First-principles data

orthorhombic AgBr4NaPb [Imma] was studied in r²SCAN+rVV10, where its average Bader volume of Na equals 9.4 Å³, its average Bader volume of Ag equals 25.4 Å³, its average Bader volume of Pb equals 25.2 Å³ and its average Bader volume of Br equals 39.4 Å³.
Within r²SCAN+rVV10, monoclinic perfluoroethylene [P2_1/c] is found to have an electron effective mass along b of 0.96 m0, a conduction-band effective mass 26° off the bc-plane normal of 2.0 m0 and an electron m* at 26° relative to the c axis of 2.6 m0.
Within r2SCAN, V6NiPd [Pm-3] is found to have an ω_p of 2.39 eV, an rms electron group velocity at E_F of 1.79 ×10⁵ m/s and a resistivity–mean free path product (ρλ) of 18.1 ×10⁻¹⁶ Ω m².
Cs2LiScBi2 [Ibam] was studied in r²SCAN+rVV10, where its electron band mass equals 2.50 m0.
CaCr2HfO6 [R3] was studied in r²SCAN+U, where its Cr 3d PDOS per atom integrated over occupied states equals 4.1, its centroid of the occupied Cr 3d PDOS (E_VBM = 0) equals -2.19 eV, its Hf 5d PDOS per atom integrated over occupied states equals 1.7, its centroid of the occupied Hf 5d PDOS (E_VBM = 0) equals -4.11 eV, its O 2p PDOS per atom integrated over occupied states equals 5.1 and its centroid of the occupied O 2p PDOS (E_VBM = 0) equals -3.19 eV.
Within r2SCAN, monoclinic AlCr2V6 [C2/m] is found to have a shear modulus G of 63.2 GPa, a Young's modulus (Y) of 163 GPa, a ν of 0.29, a density of 6.04 g/cm3, a bulk modulus of elasticity of 125 GPa and a universal anisotropy of 0.27.
tetragonal Al3Ga4InLa2 [P-4m2] was studied in r2SCAN, where its average Bader volume of La equals 24.0 Å³, its average Bader volume of In equals 23.6 Å³, its average Bader volume of Ga equals 25.7 Å³ and its average Bader volume of Al equals 13.6 Å³.
orthorhombic Au2CuMg3 [Cmmm] was studied in r2SCAN, where its formation enthalpy equals -0.4 eV/atom.
monoclinic CsLaO12P4 [P2_1] was studied in r2SCAN, where its P 3p PDOS per atom integrated over occupied states equals 1.1, its centroid of the occupied P 3p PDOS (E_VBM = 0) equals -5.41 eV, its O 2p PDOS per atom integrated over occupied states equals 5.0 and its centroid of the occupied O 2p PDOS (E_VBM = 0) equals -2.60 eV.
Within r²SCAN shifted to the HSE06 gap, KAmO2(CO3) [P63/mmc] is found to have a static index of refraction (electronic only) of 1.80, an electronic part of the relative permittivity (ε_el) of 3.24, an optical constant n at 589 nm of 1.88, a long-wavelength Δn of 0.213, a double refraction for 589 nm light of 0.178 and an absorption threshold for vertical transitions at α = 1 μm⁻¹ of 2.56 eV.
Within r2SCAN, cubic BrK4O12 [Im-3] is found to have an EFG V_zz (K) of 1.32 ×10²¹ V/m², an EFG asymmetry parameter η at the K site of 0.02, a K quadrupolar coupling magnitude of 1.92 MHz, a frequency of the uppermost K NQR line of 0.962 MHz, an EFG V_zz (Br) of -0.018 ×10²¹ V/m² and an EFG asymmetry parameter η at the Br site of 0.59.
CaAg2F8 [P4/mcc] was studied in r2SCAN, where its incompressibility equals 27 GPa.